First-principles data

Calculations on the etch step Br2(g) → 2 Br (each on 1 Cu), with the surface's Cu-Cu formed, and Cu-Cu and Cu-Cu parted (Br2 breaking its Br-Br bond) on adsorbate-free Cu₂O(111) (1.24 nm² cell) with rev-vdW-DF2//r2SCAN+rVV10 (remark: not checked against measurements; the surface is metastable, as it has a lower form) yield a relative energy of the product (separated reactants = 0) of -3.44 eV. Calculations on the etch step (*As)2(*AsH)GaBr → the surface without it + GaBr(g) (GaBr leaving; once the site has reacted with 1 HBr) on bare GaAs(110) (1.35 nm² cell) with RPBE//r2SCAN+rVV10 (remark: not checked against measurements; a spin crossing wasn't calculated; a structure isn't fully relaxed; it's only for a move to another site; the saddle may be that of another motion) yield a kinetic barrier of 2.10 eV and a reverse activation energy relative to the adsorbed products of 1.11 eV. With LDA on r2SCAN+rVV10 geometries, we obtain for the Ru/o-ZrO₂/Ru stack in short circuit ((001)-oriented Pca2_1 film, (0001)-oriented metal) (8 cation planes thick, hcp Ru strained to fit the film, abrupt single-domain model, polarization counted from cubic fluorite) (remark: not checked against measurements; the electrode is strained by up to 5.5%) an out-of-plane electric field in the film (negative when opposite to the polarization) of 2.5 MV/cm. With TASK on r2SCAN geometries, we obtain for 4H-SiC (P63mc) with Se on 6.25% of the Si sites (3.0×10²¹ cm⁻³) (periodic array of neutral dopants, site beside 4 C (quasi-cubic), at the undoped r2SCAN lattice, site symmetry m, no spin-orbit coupling) (remark: not checked against measurements; another form is close in energy, and other methods may prefer it) a calculated ⟨E⟩ − E_v of the impurity band in the bandgap of 1.71 eV, a calculated bottom of the impurity band in the band gap, measured from the valence band maximum of 0.46 eV, a calculated energy above the VBM of the top of the impurity band in the bandgap of 2.36 eV, an electron occupancy of the impurity band in the bandgap of 100 %, a Se character of the in-gap impurity band of 29 % and a weight on the first coordination shell of Se of the impurity band (IB) within the bandgap of 44 %. With harmonic transition-state theory on RPBE//rev-vdW-DF2, we obtain for the reaction Si3H8* → SiH3SiH2SiH2* + H* on Si-terminated PtSi(011) (axes b < a < c) precovered with 6.3 Cl per nm² (1.58 nm² cell) (remark: the surface itself rearranges; the reactant is unbound in this method, so this means little) a log10(k_f/s⁻¹) at 200 °C of -7.4, a log10(k_f/s⁻¹) at 300 °C of -4.3 and a log10(k_f/s⁻¹) at 400 °C of -2.1. With ωB97M-V/C-PCM//B3LYP-D4, we obtain for the aqueous cleavage of the Si-O bond of Si(OH)F2-OSiH3 (a cluster model of SiO2) by HF (1 further explicit water, etchant at 1 mol/L, associative path) (remark: this method missed its lab check) a Gibbs energy of the third reaction intermediate (adduct) minus the summed Gibbs energies of the individual reactants at 25 °C of 29.1 kJ mol⁻¹ and a relative free energy of the product complex (PC) at 25 °C, with the sum of the isolated reactants set to zero of 25.1 kJ mol⁻¹. With ωB97M-V/SMD//B3LYP-D4, we obtain for Y–O bond cleavage in YCl₂(H₂O)-OY(OH)₂(H₂O) (a cluster model of Y₂O₃) by HCl in aqueous solution (3 further explicit waters, etchant at 1 mol/L, its parts already together, a path on which the metal first binds the new group) (remark: this method missed its lab check; includes the metal's uptake of water; the metal may hold too few waters; forms with a further bridge, which can be much lower, were left out) a Gibbs free energy change from the separated reactants to the bond-intact intermediate bearing a new non-water ligand on the metal center at 25 °C of -158.3 kJ mol⁻¹, a Gibbs energy of the Y–O cleavage transition state (TS2) at 25 °C measured from the reactants at infinite separation of -106.4 kJ mol⁻¹ and a relative free energy of the product complex (PC) at 25 °C, with the sum of the isolated reactants set to zero of -117.1 kJ mol⁻¹. Calculations on the reaction Hf(N(CH3)2)3(Cp)* → Hf(N(CH3)2)3* + (Cp)* on Si-terminated HfSi(210) (axes b < c < a) with harmonic transition-state theory on rev-vdW-DF2 (remark: this method missed its lab check on barriers; DFT didn't follow the whole path) yield a log10(k_f/s⁻¹) at 200 °C of 7.8, a log10(k_f/s⁻¹) at 300 °C of 8.7, a log10(k_f/s⁻¹) at 400 °C of 9.3, a log₁₀(k_−1/s⁻¹), reverse step, per site with θ = 1 for each reacting adsorbate, T = 300 °C of -5.3 and a log10 of the probability of reaction per surface impingement from the gas at 300 °C of 0.0. Calculations on the Au–Na complex (Au_Si–Naᵢ) in c-Si (charge -2) with r²SCAN (remark: such values missed their lab check; one k-point can split like atoms by about 0.3 eV; the frozen core may make Si's shifts 10 to 20% too large) yield an initial-state contribution to the Si 2p XPS binding-energy shift from the pristine crystal, averaged over 3 atoms 2.3 Å from the defect centre of -1.12 eV, an initial-state contribution to the Si 2p XPS binding-energy shift from the pristine crystal, averaged over 3 atoms 3.2 Å from the defect centre of -0.42 eV, an initial-state Si 2p core-level binding-energy shift relative to the perfect crystal (single atom 3.6 Å from the defect center, lower value of the 2 inequivalent sites at that distance) of -1.27 eV, a mean Si 2p BE shift vs. defect-free bulk in the initial-state approximation (3 atoms 3.6 Å from the defect centre, higher-valued of 2 groups at this distance) of -0.32 eV, an initial-state contribution to the Si 2p XPS binding-energy shift from the pristine crystal, averaged over 2 atoms 4.0 Å from the defect centre of -0.67 eV and an initial-state contribution to the Si 2p XPS binding-energy shift from the pristine crystal, averaged over 3 atoms 4.8 Å from the defect centre of -0.73 eV. Calculations on interstitial Ar in wurtzite BeO (P63mc) with r²SCAN yield an Ar–Be nearest-neighbour bond length for charge 0 of 1.80 Å, an Ar–Be nearest-neighbour bond length for charge -2 of 1.99 Å and an Ar–Be nearest-neighbour bond length for charge -4 of 1.85 Å. With rev-vdW-DF2//r2SCAN+rVV10, we obtain for C2H6 adsorbed on a free monolayer of WS2 (coverage 0.72 per nm², intact) (remark: not checked against measurements) an adsorbate binding energy E_b (more negative = stronger binding) of -0.19 eV. With PBE0-D3(BJ)//ωB97X-D3(BJ), we obtain for the reactant complex of the gas-phase oxidative addition Cu(acac) + CH3CH2I → Cu(C2H5)(acac)I (singlet; acac: acetylacetonate) (remark: not checked against measurements) a H(298 K) − ΣH(free reactants, 298 K) of -95.2 kJ mol⁻¹.